Calculated properties

Compound; Space group; System; Functional; Result
LiZn₄N₃; P3m1, no. 156; -; r2SCAN meta-GGA; "calculated density 5.93 g cm⁻³; energy relative to the most stable decomposition products 21 meV per atom; E_coh per atom 2.87 eV atom⁻¹"
BeIn₂F₄; P2₁/c, no. 14; treated as non-magnetic; r2SCAN meta-GGA; "calculated density 4.24 g cm⁻³; E_coh per atom 4.28 eV atom⁻¹"
YAl2B2; I4/mmm; -; r2SCAN meta-GGA; "calculated density 4.15 g cm⁻³; E_coh per atom 5.04 eV atom⁻¹; DOS at E_F 0.317 per eV per atom"
BC₂N; Amm2, no. 38; -; r2SCAN+rVV10; "calculated density 2.30 g cm⁻³; energy relative to the most stable decomposition products 247 meV per atom; E_coh per atom 7.09 eV atom⁻¹"
K₁₁Na₁₀Cl₂₁; C2/m, no. 12; -; r2SCAN+rVV10; "calculated density 2.10 g cm⁻³; E_coh per atom 3.35 eV atom⁻¹"
Sr2RuH5; I4mm; -; r2SCAN meta-GGA; "calculated density 4.26 g cm⁻³; E_coh per atom 3.27 eV atom⁻¹; DOS at E_F 0.064 per eV per atom"
LiAgI₂; P4/mmm, no. 123; -; r2SCAN meta-GGA; "calculated density 5.40 g cm⁻³; energy relative to the most stable decomposition products 37 meV per atom; E_coh per atom 2.55 eV atom⁻¹"
KCa₄As₃; P4/mmm, no. 123; -; r2SCAN+rVV10; "calculated density 2.60 g cm⁻³; E_coh per atom 3.43 eV atom⁻¹"